First-principles data

At the vdW-DF-C09 level, the (001) surface plane of Ti$_4$VN$_4$ [No. 87] (6.3 Å film) shows a vacuum work function of 2.83 eV.
According to r2SCAN, I$_\text{Te}$ in Sn$_3$Te [No. 123] (1 in 8) has a substitution energy of 0.35 eV.